formula	symmetry	system	functional	remark	result
WVS4	P-6m2	Bi at the vanadium position (Bi_V), sublattice concentration 1/4	PBE+D3(BJ)	doubtful: the average over energy may be far from the value at the Fermi level itself, and can even change the other way	DOS near E_F (about ±0.4 eV) 0.346 states/eV per atom
HfSSe	P-6m2	Cl at the Se position (ClSe), sublattice concentration 1/8	PW91	doubtful	DOS near E_F (about ±0.4 eV) 0.267 states/eV per atom
W2MoS8O	Cmmm	-	PBE	-	DOS near E_F (about ±0.4 eV) 0.568 states/eV per atom
PbGeCSi	R3m	N substituting for C, 25% N	PBE	-	DOS near E_F (about ±0.4 eV) 0.166 states/eV per atom
fcc Ca	Fm-3m	-	PBEsol	-	DOS near E_F (about ±0.4 eV) 1.168 states/eV per atom; isotropically averaged Drude plasma energy 4.099 eV; orientationally averaged ρλ figure of merit 11.90 10⁻¹⁶ Ω m²
BaPd2P2	Fmmm	Se substituting for P (4-fold site), 1 in 12	rev-vdW-DF2	-	DOS near E_F (about ±0.4 eV) 0.365 states/eV per atom
marcasite-type NiAs2	-	Cu at the Ni position (CuNi), sublattice concentration 1/8	PBE	-	DOS near E_F (about ±0.4 eV) 0.382 states/eV per atom
L10 AuCu	P4/mmm	-	PBEsol	-	DOS near E_F (about ±0.4 eV) 0.300 states/eV per atom
ZrNiAl-type YPdAl	-	-	r2SCAN	-	DOS near E_F (about ±0.4 eV) 0.617 states/eV per atom
rock-salt ZrC	-	Bi at the Zr position (BiZr), sublattice concentration 1/16	r2SCAN	-	DOS near E_F (about ±0.4 eV) 0.222 states/eV per atom
SrHfPt2Bi2	R3m	-	PBEsol	-	DOS near E_F (about ±0.4 eV) 0.227 states/eV per atom
fcc Ir	Fm-3m	-	PBE	-	DOS near E_F (about ±0.4 eV) 0.849 states/eV per atom
TaWN2	Pmm2	C substituting for N (next to 2 Ta and 4 W), 16.7% C	PBE	-	DOS near E_F (about ±0.4 eV) 0.315 states/eV per atom
Th5Bi3	P63/mcm	Sn at the Bi position (SnBi), dopant: Sn, 16.7%	r2SCAN	-	DOS near E_F (about ±0.4 eV) 1.080 states/eV per atom
LaBC	I4mm	neutral B monovacancy (VB), cell size N_atoms = 24	r2SCAN	-	DOS near E_F (about ±0.4 eV) 0.403 states/eV per atom
TaNbV4N6	Amm2	-	PBEsol	-	DOS near E_F (about ±0.4 eV) 0.345 states/eV per atom; enthalpy of mixing ΔH_mix from the P-62m end members TaNb5N6 and TaV5N6 12.05 meV atom⁻¹